DFT-PBE gives Zn6Pr2Ge3 (space group P-62m, #189) a shear modulus of 50.3 GPa and a Young's modulus of 123 GPa.

hybrid DFT (HSE06) gives Ge2SiO6 (space group Pmc21) a calculated least direct gap of 4.51 eV.

DFT (r2SCAN) predicts that Mn2OTe (space group P4/mmm) has a largest atomic moment of 3.80 μB, a magnetisation of 0.00 T and a lead of parallel spins over the best other order of -286 meV per magnetic atom.

r2SCAN+U+rVV10 predicts that MoO5P (space group P4/n, #85) has a formation energy of -2.24 eV per atom.